DFT results

HSE06 gives Nd2Bi2Ti3O12 (Aea2) a density of 7.17 g/cm³ and an energy above competing phases of -3 meV/atom.